Compound & System & Theory & Remark & Minimum energy thermochemically required for the reaction at 0 K [eV] \\
\hline
the gas-phase dissociative ionization e⁻ + IrCl(PF3) → IrCl⁺ + PF3 + 2 e⁻ & - & B2GP-PLYP-D3(BJ)//ωB97X-D3(BJ) & not checked against measurements & 11.63 \\
gas-phase ion-pair formation e⁻ + ZrCl2(OiPr) → ZrCl2⁻ + OiPr⁺ (rearranged) + e⁻ & - & ωB97M-V//ωB97X-D3(BJ) & not checked against measurements & 9.34 \\
the gas-phase dissociative ionization e⁻ + Rh(O)H → RhO + H⁺ + 2 e⁻ & - & CCSD(T)//ωB97X-D3(BJ) & not checked against measurements; some of this molecule's thresholds have a large triples correction & 16.20 \\
the gas-phase dissociative electron attachment e⁻ + SnH3(OiPr) → SnH3⁻ + OiPr & - & r2SCAN-D4//ωB97X-D3(BJ) & not checked against measurements & 1.26 \\
the gas-phase dissociative electron attachment e⁻ + GaH2Et → GaH2⁻ + C2H5 & - & ωB97M-V//ωB97X-D3(BJ) & not checked against measurements & 1.81 \\
gas-phase dissociative electron attachment e⁻ + SiMe2Br → SiMeBr + CH3⁻ & - & r2SCAN-D4//ωB97X-D3(BJ) & not checked against measurements & 2.63 \\
gas-phase dissociative electron attachment e⁻ + P(OH)3 → P(OH)2⁻ (as loosely held pieces) + OH & - & PBE0-D3(BJ)//ωB97X-D3(BJ) & not checked against measurements; a ground state's spin is unsure & 3.73 \\
gas-phase DEA reaction MoOFCl + e⁻ → MoOCl⁻ + F & - & B2GP-PLYP-D3(BJ)//ωB97X-D3(BJ) & not checked against measurements; a ground state's spin is unsure & 4.18 \\
gas-phase dissociative electron attachment e⁻ + SiH(NMe2) → SiH⁻ + NMe2 & - & r2SCAN-D4//ωB97X-D3(BJ) & not checked against measurements & 2.40 \\
the gas-phase dissociative ionization e⁻ + SnH3(SiMe3) → SnH3⁺ + SiMe3 + 2 e⁻ & - & r2SCAN-D4//ωB97X-D3(BJ) & not checked against measurements & 10.49 \\
gas-phase electron-impact dissociative ionization e + C$_{4}$H$_{2}$ → CHCCC⁺ + H + 2e & parent molecule: butadiyne & PBE0-D3(BJ)//ωB97X-D3(BJ) & - & 15.40 \\
fragmentation of gaseous P(NH$_{2}$)$_{3}$ into P(NH$_{2}$)$_{2}$ and NH$_{2}$⁻ upon electron capture & - & CCSD(T)//ωB97X-D3(BJ) & not checked against measurements & 2.79 \\
the gas-phase dissociative ionization e⁻ + InMe2(SiH3) → InMe(SiH3) + CH3⁺ + 2 e⁻ & - & PBE0-D3(BJ)//ωB97X-D3(BJ) & not checked against measurements & 12.56 \\
gas-phase electron-impact dissociative ionization e + CrO$_{2}$Br$_{2}$ → CrO$_{2}$Br⁺ + Br + 2e & - & ωB97M-V//ωB97X-D3(BJ) & not checked against measurements; a ground state's spin is unsure & 12.70 \\
the gas-phase dissociative electron attachment e⁻ + C2F5CH=CH2 → CH2CHCF2CF2 + F⁻ & parent molecule: 3,3,4,4,4-pentafluoro-1-butene & PBE0-D3(BJ)//ωB97X-D3(BJ) & not checked against measurements & 1.97 \\
the gas-phase dissociative electron attachment e⁻ + OF → O⁻ + F & - & r2SCAN-D4//ωB97X-D3(BJ) & not checked against measurements & 0.96 \\
gas-phase ion-pair formation e⁻ + Ni(CO)2(SMe2) → Ni(CO)2⁻ + Me2S⁺ + e⁻ & - & r2SCAN-D4//ωB97X-D3(BJ) & not checked against measurements; the double hybrid and the other functionals disagree & 8.96 \\
gas-phase ion-pair formation e⁻ + SiH2(OMe) → SiH2⁻ + OCH3⁺ (rearranged) + e⁻ & - & r2SCAN-D4//ωB97X-D3(BJ) & not checked against measurements & 9.90 \\
gas-phase dissociative electron attachment e⁻ + SiHMe2 → SiHMe + CH3⁻ & - & PBE0-D3(BJ)//ωB97X-D3(BJ) & not checked against measurements & 2.96 \\
electron-attachment-induced cleavage of vapor-phase GaOF into neutral GaO and the atomic fluorine anion & - & r2SCAN-D4//ωB97X-D3(BJ) & not checked against measurements & 1.34 \\
ionizing electron–Ru(CO)$_{2}$ collision in the gas phase that yields the Ru(CO) cation, a neutral CO fragment and 2 free electrons & - & PBE0-D3(BJ)//ωB97X-D3(BJ) & not checked against measurements & 9.44 \\
gas-phase dissociative ionization e⁻ + NiF(dmap) → NiF⁺ + dmap + 2 e⁻ & dmap: 1-dimethylamino-2-propoxo & ωB97M-V//ωB97X-D3(BJ) & not checked against measurements & 13.77 \\
gas-phase dissociative ionization e⁻ + TaCl5(NHMe2) → TaCl4(NHMe2) + Cl⁺ + 2 e⁻ & - & ωB97M-V//ωB97X-D3(BJ) & not checked against measurements & 16.54 \\
the gas-phase dissociative electron attachment e⁻ + PhNMe2 → C8H10N (SMILES [CH2]N(C)c1ccccc1) + H⁻ & parent molecule: N,N-dimethylaniline & ωB97M-V//ωB97X-D3(BJ) & not checked against measurements & 3.04 \\
gas-phase dissociative ionization e⁻ + NEt → CH3CHN + H⁺ + 2 e⁻ & parent molecule: ethylnitrene & ωB97M-V//ωB97X-D3(BJ) & not checked against measurements & 14.72 \\
gas-phase dissociative electron attachment e⁻ + HfCp2(OMe)2 → HfCp(OMe)2⁻ + Cp & - & r2SCAN-D4//ωB97X-D3(BJ) & not checked against measurements & 3.46 \\
gas-phase DEA reaction FeO(OH) + e⁻ → Fe(OH)⁻ + O & - & r2SCAN-D4//ωB97X-D3(BJ) & not checked against measurements; a ground state's spin is unsure & 3.80 \\
gas-phase dissociative ionization e⁻ + TiCp2Me2 → TiCp2Me + CH3⁺ + 2 e⁻ & - & ωB97M-V//ωB97X-D3(BJ) & not checked against measurements & 11.38 \\
the gas-phase ion-pair formation e⁻ + AuMe(C2H4) → AuMe⁻ + C2H4⁺ + e⁻ & - & ωB97M-V//ωB97X-D3(BJ) & not checked against measurements & 10.90 \\
gas-phase dissociative electron attachment e⁻ + RhCp(NCMe) → RhCp⁻ + MeCN & NCMe: acetonitrile & B2GP-PLYP-D3(BJ)//ωB97X-D3(BJ) & not checked against measurements & 0.57 \\
the gas-phase dissociative ionization e⁻ + TaS → Ta + S⁺ + 2 e⁻ & - & PBE0-D3(BJ)//ωB97X-D3(BJ) & not checked against measurements; includes a large, rough spin-orbit shift; a ground state's spin is unsure; an atom's spin-orbit lowering may be too small & 15.84 \\
gas-phase dissociative electron attachment e⁻ + Rh(NMe2)3 → Rh(NMe2)2⁻ + NMe2 & - & PBE0-D3(BJ)//ωB97X-D3(BJ) & not checked against measurements; a ground state's spin is unsure & 1.44 \\